Simulation summary

Crystal & Symmetry & System & Method & Remark & Result \\
\hline
Pb$_{2}$SBr$_{2}$ & Cmcm & 2D slab, number of layers: 1 & HSE & - & theoretical minimum direct band gap 2.869 eV \\
KLiO & Cmce & (001) face, 12.8-Å-thick slab & HSE & - & theoretical minimum direct band gap 3.252 eV \\
GaAl3P3As & - & (11-20) film, about 10 Å thick (on the ordered crystal's own axes) & optPBE-vdW & - & theoretical minimum direct band gap 1.851 eV \\
B2NP & P-4m2 & - & DFT-LDA & - & theoretical minimum direct band gap 1.180 eV \\
CuC$_{3}$NH$_{4}$I & P$\bar{1}$ & 2D slab, number of layers: 1 & SOGGA & - & theoretical minimum direct band gap 1.154 eV \\
CoPTe & Pca21 & (100) surface, 8.7 Å film & r²SCAN & doubtful: the gap is so narrow that the bands may be crossed or inverted & theoretical minimum direct band gap 0.283 eV \\
SiSn & Pnnm & (110) face, H-terminated 9.8 Å slab & HSE & - & theoretical minimum direct band gap 1.699 eV; surface energy referenced to the bulk and molecular H$_{2}$ 0.426 J/m2 \\
LiCaAs & Pnma & (001) surface, 3.9 Å film & DFT-LDA & - & theoretical minimum direct band gap 0.976 eV \\